As_2O≡Ga• centre near the interface of Al2O3 on Ga-terminated GaAs(001), 0.5 Å deep in GaAs, measured from interface 2, its cation-terminated (001) bottom face adjoining Al2O3
functional: r²SCAN
remark: one site in one model; the same calculation in HSE06 failed its lab check on Si and SiC
transition level above valence band of GaAs (+1/0): 0.54 eV
transition level above valence band of GaAs (0/-1): 0.80 eV